Calculations on In3IrSr (space group P21/m, no. 11) with DFT (r2SCAN) yield a formation enthalpy of -0.4 eV atom⁻¹. With r2SCAN+rVV10, we obtain for PtSe2Br6 (space group P-1) a calculated Eg (direct) of 1.64 eV and a calculated fundamental gap including spin–orbit effects of 1.48 eV. Calculations on MgO6V2 (space group Amm2, no. 38) with DFT (r2SCAN) yield a bulk/shear modulus ratio of 3.21, a longitudinal wave velocity of 5.87 km/s, a transverse acoustic velocity of 2.76 km/s, a mean acoustic wave velocity of 3.10 km/s, a Debye temp. of 376 K and a minimum lattice thermal conductivity of 1.0 W/m·K. With DFT (r2SCAN), we obtain for Ag2AuMn (space group I-4m2, no. 119) a Mn spin moment magnitude (with SOC) of 4.34 Bohr magnetons. With r2SCAN+rVV10 shifted to the HSE06 gap, we obtain for O8P2SnTi (space group P21/m, no. 11) a n(589 nm) at 38° from the a axis of 1.98, a n at 589 nm along the indicatrix axis 47° from the crystallographic c axis of 2.11 and a refractive index along the b axis at 589 nm of 2.16. Calculations on Ag3Ca6Si5 (space group Cm, no. 8) with DFT (r2SCAN) yield a formation enthalpy of -0.5 eV atom⁻¹. Calculations on P6Y5Zr (space group C2/m, no. 12) with DFT (r2SCAN) yield a Zr-site Vzz of 0.18 ×10²¹ V/m², a zirconium electric field gradient (EFG) asymmetry parameter of 0.03, a magnitude of the Zr quadrupole coupling constant of 0.759 MHz and a frequency of the uppermost Zr NQR line of 0.228 MHz. With r2SCAN shifted to the HSE06 gap, we obtain for GeMg2SiSr2 (space group P-6m2, no. 187) a long-wavelength refractive index of 4.04, a high-frequency dielectric constant of 16.3, an optical constant n at 589 nm of 3.47, a double refraction at long wavelengths of 0.451, a Δn at 589 nm of 1.802 and an E_onset (direct absorption, α = 1/μm) of 0.74 eV. With DFT (r2SCAN), we obtain for In3TiZr2 (space group Cmmm, no. 65) a Bader partial charge averaged over Zr sites of 0.88 e, a Bader partial charge averaged over Ti sites of 0.83 e and a Bader partial charge averaged over In sites of -0.86 e. Calculations on B3PdPt5 (space group C2/m, no. 12) with DFT (r2SCAN) yield a real part ε1 of the complex permittivity for 633 nm light of 4.9 and an absorptive part ε2 of the complex permittivity for 633 nm light of 16. With DFT (r2SCAN), we obtain for AuGa2SnSr (space group Imm2, no. 44) a ⟨V_Bader⟩(Sr) of 19.7 Å³, a ⟨V_Bader⟩(Au) of 28.6 Å³, a ⟨V_Bader⟩(Ga) of 20.9 Å³ and a ⟨V_Bader⟩(Sn) of 25.7 Å³. With DFT (r2SCAN), we obtain for HfMoPtZr (space group F-43m, no. 216) a real part ε1 of the complex permittivity for 633 nm light of -1.9 and an absorptive part ε2 of the complex permittivity for 633 nm light of 25. With r2SCAN+rVV10, we obtain for K3YPu2S6 (space group C2/m) an effective electron mass in the b direction of 14 m_0. With DFT (r2SCAN), we obtain for the 155Gd Mössbauer resonance in Gd2Ge2OSr2 (space group I4/mmm, no. 139) a Gd Mössbauer isomer shift with respect to a source in SmPd3 of 0.38 mm/s, a Gd quadrupole coupling constant of -5.30 mm/s, a Gd-site Vzz of -12.0 ×10²¹ V/m² and a gadolinium electric field gradient (EFG) asymmetry parameter of 0.28. With hybrid DFT (HSE06), we obtain for F6MnTi (space group R-3, no. 148) a calculated Eg (direct) of 3.94 eV. With DFT (r2SCAN), we obtain for Ta3Nb4Zn (space group P4/mmm) a DOS at the Fermi level of 1.14 per eV per atom. Calculations on Ga16Ru7Zr6 (space group Fm-3m, no. 225) with DFT (r2SCAN) (remark: metallic, and in good metals electrons carry most of the heat) yield a bulk/shear modulus ratio of 2.36, a longitudinal wave velocity of 5.29 km/s, a transverse acoustic velocity of 2.75 km/s, a mean acoustic wave velocity of 3.08 km/s, a Debye temp. of 363 K and a minimum lattice thermal conductivity of 0.94 W/m·K. With DFT (r2SCAN), we obtain for ClEu2H3 (space group P-3m1, no. 164) a magnitude of the Cl quadrupole coupling constant of 0.367 MHz and a frequency of the uppermost Cl NQR line of 0.184 MHz. With DFT (r2SCAN), we obtain for KLi2Ga2Ge2 (space group R-3m) a frequency of the uppermost Ge NQR line of 3.28 MHz. With DFT (r2SCAN), we obtain for In3Pd12Sc (space group P4/mmm, no. 123) an imaginary part of the dielectric constant due to interband transitions at 3 eV of 12 and an imaginary part of the dielectric constant due to interband transitions at 5 eV of 5.7. Calculations on BiCu2S3 (space group Fdd2) with DFT (r2SCAN) yield a number of electrons in occupied 6s states per Bi atom of 1.9, a band center ε_6s − EF of occupied Bi states of -10.65 eV, a number of electrons in occupied 6p states per Bi atom of 2.3, a number of electrons in occupied 3d states per Cu atom of 9.6, a band center ε_3d − EF of occupied Cu states of -2.30 eV and a number of electrons in occupied 3p states per S atom of 4.8. Calculations on Cs2FeMoS4 (space group Fddd) with r2SCAN+rVV10 yield a nearest-neighbour bond length d(Fe–S) of 2.26 angstrom, a nearest-neighbour bond length d(Mo–S) of 2.28 angstrom and a nearest-neighbour bond length d(Cs–S) of 3.57 angstrom. With DFT (r2SCAN), we obtain for NaO8Tc2Tl3 (space group C2/m, no. 12) a Tl-6s N(EF) per eV per Tl atom of 0.005, a Tl-6p N(EF) per eV per Tl atom of 0.033, a Tc-4d N(EF) per eV per Tc atom of 0.44 and an O-2p N(EF) per eV per O atom of 0.10. Calculations on In2Pd3ZnZr3 (space group Amm2, no. 38) with DFT (r2SCAN) yield a ħω_p of 2.71 eV, a √⟨v_F²⟩ of 3.89 ×10⁵ m/s, an interconnect figure of merit ρλ of 27.9 ×10⁻¹⁶ Ω m², a min. plasma freq. of 1.14 eV, a highest plasma frequency ωp in any direction of 4.33 eV and a ρλ product along the best axis of 11.6 ×10⁻¹⁶ Ω m².